## isolated neutral Te–Ba diatomic system, lowest-energy state found, zero impact parameter, as a function of c.m. collision energy
scalar-relativistic PBE0 results
remark: not checked against measurements
minimum interatomic separation R$_{min}$ in a collision at 1000 eV: 0.749 Å
minimum interatomic separation R$_{min}$ in a collision at 3000 eV: 0.537 Å

## isolated neutral Ru–Pt diatomic system, lowest-energy state found, zero impact parameter, as a function of c.m. collision energy
scalar-relativistic LDA results
remark: not checked against measurements; lacks spin-orbit coupling, which matters here
minimum interatomic separation R$_{min}$ in a collision at 1 eV: 1.731 Å
minimum interatomic separation R$_{min}$ in a collision at 3 eV: 1.683 Å
minimum interatomic separation R$_{min}$ in a collision at 10 eV: 1.569 Å
minimum interatomic separation R$_{min}$ in a collision at 30 eV: 1.403 Å
minimum interatomic separation R$_{min}$ in a collision at 100 eV: 1.177 Å

## isolated neutral Si–Nb diatomic system, lowest-energy state found, zero impact parameter, as a function of c.m. collision energy
scalar-relativistic PBE0 results
remark: not checked against measurements
minimum interatomic separation R$_{min}$ in a collision at 1000 eV: 0.518 Å
minimum interatomic separation R$_{min}$ in a collision at 3000 eV: 0.3457 Å

## isolated neutral As–Tc diatomic system, lowest-energy state found, zero impact parameter, as a function of c.m. collision energy
scalar-relativistic LDA results
remark: not checked against measurements
minimum interatomic separation R$_{min}$ in a collision at 1000 eV: 0.622 Å
minimum interatomic separation R$_{min}$ in a collision at 3000 eV: 0.4492 Å

## an isolated pair of neutral Ca and Hf atoms, lowest electronic state found, head-on collision, by centre-of-mass energy
scalar-relativistic PBE0 results
remark: not checked against measurements
minimum interatomic separation R$_{min}$ in a collision at 300 eV: 0.838 Å
minimum interatomic separation R$_{min}$ in a collision at 1000 eV: 0.605 Å
minimum interatomic separation R$_{min}$ in a collision at 3000 eV: 0.4312 Å

## isolated neutral Rb–Tc diatomic system, lowest-energy state found, zero impact parameter, as a function of c.m. collision energy
scalar-relativistic PBE0 results
remark: not checked against measurements
minimum interatomic separation R$_{min}$ in a collision at 1 eV: 2.229 Å
minimum interatomic separation R$_{min}$ in a collision at 3 eV: 1.952 Å
minimum interatomic separation R$_{min}$ in a collision at 10 eV: 1.683 Å
minimum interatomic separation R$_{min}$ in a collision at 30 eV: 1.434 Å
minimum interatomic separation R$_{min}$ in a collision at 100 eV: 1.150 Å
minimum interatomic separation R$_{min}$ in a collision at 300 eV: 0.905 Å

## an isolated pair of neutral Sb and Te atoms, lowest electronic state found, head-on collision, by centre-of-mass energy
scalar-relativistic Hartree-Fock results
remark: not checked against measurements
minimum interatomic separation R$_{min}$ in a collision at 1 eV: 2.213 Å
minimum interatomic separation R$_{min}$ in a collision at 3 eV: 2.076 Å
minimum interatomic separation R$_{min}$ in a collision at 10 eV: 1.851 Å
minimum interatomic separation R$_{min}$ in a collision at 30 eV: 1.590 Å
minimum interatomic separation R$_{min}$ in a collision at 100 eV: 1.275 Å
minimum interatomic separation R$_{min}$ in a collision at 300 eV: 1.013 Å

## isolated neutral Na–Fe diatomic system, lowest-energy state found, zero impact parameter, as a function of c.m. collision energy
scalar-relativistic MP2 results
remark: not checked against measurements
minimum interatomic separation R$_{min}$ in a collision at 1 eV: 1.891 Å
minimum interatomic separation R$_{min}$ in a collision at 3 eV: 1.668 Å
minimum interatomic separation R$_{min}$ in a collision at 10 eV: 1.381 Å
minimum interatomic separation R$_{min}$ in a collision at 30 eV: 1.121 Å
minimum interatomic separation R$_{min}$ in a collision at 100 eV: 0.854 Å
minimum interatomic separation R$_{min}$ in a collision at 300 eV: 0.614 Å